The Ga_In-v_In complex in bixbyite In2O3 [Ia-3] (on the In site with 6 O neighbours at a mean 2.19 Å and the In site with 6 O neighbours at a mean 2.19 Å, net spin 1 μB at charge -2 and 0 μB at charge -3, in a metastable form at charge -3) was studied in HISS (remark: one charge is never the lowest (negative U); such values missed their lab check), where its vertical optical transition energy for electron ionization at q = -3 equals 2.32 eV.
Within DD-RSH-CAM, interstitial Co in GaAlSb2 [P-4m2] (an ordered alloy) (remark: a lower state may be missing; a further charge may be stable; this method missed its lab check) is found to have a lowest stable charge state of 0.00 e.
An In atom (bonded to 6 O; 3.49 Å from the defect) at interstitial H (charge -1; as H on metal; nearest metals Zn at 1.6 Å, Zn at 1.7 Å, Zn at 2.8 Å, Zn at 2.8 Å and Ga at 3.0 Å) in a-InGaZnO (In:Ga:Zn = 2:1:3) was studied in HSE06 on r²SCAN geometries (remark: such values missed their lab check, which had only other elements; a learned potential made the glass; usually not the lowest form at this charge; the sign means little, as η is near 1), where its QCC C_Q for In-115 equals -225 MHz.
A Ga_Rh center in RhAl [Pm-3m] was studied in optB86b-vdW on r²SCAN geometries (remark: not checked against measurements), where its Ga impurity formation energy, referenced to bulk Ga and bulk Rh equals 3.18 eV.
the reaction Cu(cyclo[CCH2CH2CHCHCH2CH2CH])* → Cu* + cyclo[CCH2CH2CHCHCH2CH2CH]* on Al/Cu-terminated θ-CuAl2(101) was studied in optB88-vdW//rev-vdW-DF2 (remark: this method puts whole depositions too far uphill), where its reaction energy with each species adsorbed separately equals -0.13 eV.
monolayer NbOCl2 in the NbOI2 structure (at -2% biaxial strain, relaxed from a polar start) was studied in r2SCAN meta-GGA (remark: not checked against measurements), where its valence band edge referenced to the upper vacuum level equals -6.322 eV and its vacuum-aligned CBM (top-side vacuum reference) equals -5.294 eV.
Ni(C2H5)Cl* dissociation to NiCl* + C2H5* on Ni2Al3(10-11)-Al was studied in r²SCAN+rVV10//rev-vdW-DF2 (remark: this method puts whole depositions too far uphill), where its reaction energy with each species adsorbed separately equals -0.30 eV.
Within PW6B95-D3(BJ)//ωB97X-D3(BJ), the vapor-phase oxidative addition (OA) step IrH(CO)3 + Si2H6 → IrH(SiH3)2(CO)3 (remark: the same calculation in ωB97M-V missed its lab check on transition metals' reaction enthalpies) is found to have a ΔH_rxn at 298 K of -136.8 kJ mol⁻¹.